DFT results

compound; case; theory; remark; asymptotic reaction energy (separated reactants to separated products) [eV]
SiO₂ on Si(001), model 4; Si dangling bond (backed by three Si, a centre of the Pb family) near the interface, 1.3 Å into the Si from interface 1, total charge 0, reaction: Si• + H2 → Si-H + H; r²SCAN; "one path at one site in one model; the same calculation in HSE06 missed its lab check"; 1.23
Ge dangling bond bonded to two Si atoms and one Ge atom near the interface between SiO₂ and fully relaxed Si₀.₅Ge₀.₅(001); 0.5 Å into the Si0.5Ge0.5 from interface 2, total charge 0, reaction: Ge• + H2 → Ge-H + H; HSE; "one path at one site in one model; this method missed its lab check"; 1.24
Ge dangling bond with three Ge back-bonds in the near-interface region of Ge(001) covered by GeO₂, model 2; 0.2 Å into the Ge from interface 2, total charge 0, reaction: Ge• + H2 → Ge-H + H; HISS; "one path at one site in one model; not checked against measurements"; 1.36
a Si dangling bond (backed by three Si) near the interface of HfO2/SiO2 on Si(001); 0.6 Å into the Si from interface 4, the lower (001) face of Si against SiO2, total charge 0, reaction: Si• + H2 → Si-H + H; r2SCAN+rVV10; "one path at one site in one model; an end point may not be fully relaxed; the same calculation in HSE06 missed its lab check"; 1.31
a Si dangling bond (backed by two Ge and one Si) near the interface of HfO2/SiO2 on Si0.75Ge0.25(001) strained to Si; 0.6 Å into the Si0.75Ge0.25 from interface 4, the lower (001) face of Si0.75Ge0.25 against SiO2, total charge 0, reaction: Si• + HF → Si-F + H; LC-ωPBE; "one path at one site in one model; not checked against measurements"; 0.40
a Si dangling bond (backed by three N) near the interface of Si3N4 on GaN(1-100); 5.0 Å into the amorphous Si3N4 from interface 2, total charge 0, reaction: Si• + H2 → Si-H + H; HISS; "one path at one site in one model; the bonds that change differ from those named; an end point may not be fully relaxed; not checked against measurements"; 0.65